Calculations on Lu2Po3 (R-3m) with HSE06+D3 yield a net magnetic moment μ of 0.00 Bohr magnetons per atom.
With r2SCAN+rVV10, we obtain for LiTlTe (Cmcm) a crystal density of 6.97 g/cc and an atomisation energy per atom of 2.88 eV/atom.
With DFT (PBE), we obtain for Pa2Ti (R-3m) a mean atomic volume of 22.4 Å3/atom.
Calculations on Rb2FeI4 (P2_1) with r2SCAN meta-GGA yield a net magnetic moment μ of 0.00 Bohr magnetons per atom.
Calculations on ThFeGe (I4_1md) with r2SCAN meta-GGA yield a mean atomic volume of 21.1 Å3/atom.
Calculations on Sr2NbHO3 (Immm) with r2SCAN linear response yield a magnon bandwidth from linear-response theory of 300 meV, a Curie-Weiss temperature from linear response of -647 K and a linear-response magnon speed of 149.1 km/s.
With an optimally tuned hybrid with spin-orbit coupling, we obtain for AlTaP2N6 (C2/c) a theoretical electronic band gap of 2.34 eV.
With r2SCANh, we obtain for TlInO2 (R-3m) a net magnetic moment μ of 0.00 Bohr magnetons per atom.
Calculations on Na2Au3Tl (R-3m) with DFT (PBE) yield a net magnetic moment μ of 0.00 Bohr magnetons per atom.
Calculations on AgAsF6 (R-3m) with DD-r2SCANH with spin-orbit coupling yield an Eg^dir − Eg (DD-r2SCANH) of 0.01 eV.
Calculations on MnN (F-43m) with r2SCAN meta-GGA yield a net magnetic moment μ of 0.00 Bohr magnetons per atom.
Calculations on BaGe7P12 (R-3) with r2SCAN+rVV10 yield a net magnetic moment μ of 0.00 Bohr magnetons per atom.
Calculations on YPaO4 (I4_1/amd) with r2SCAN meta-GGA yield a mean atomic volume of 12.9 Å3/atom.
Calculations on Ni6Be3Si (P4/mmm) (ion: Ni, by: vacancy) with the learned potential PET-MAD (on structures that it relaxed and DFT didn't) yield a MLIP energy barrier for nickel migration via the vacancy mechanism of 0.86 eV.
Calculations on PdF3 (R-3c) with a test of r2SCAN's magnetic order (no splitting calculated) yield an average altermagnetic spin splitting (HSE06) of 0.000 eV.
Calculations on manganosite (MnO) with r2SCAN+U+rVV10 yield a theoretical smallest valence-to-conduction band separation at the same k-point of 2.69 eV.